AgAlHg<sub>2</sub>Se<sub>4</sub> (space group No. 121), indium atom occupying a mercury lattice site (InHg), site fraction 1/8; DFT-HSE06; calculated largest energy gap near the Fermi level: 0.867 eV; calculated HOMO-LUMO gap: 0.000 eV
CdGa<sub>4</sub>O<sub>7</sub> (space group No. 15); DFT (LDA); calculated largest energy gap near the Fermi level: 1.951 eV; calculated HOMO-LUMO gap: 1.951 eV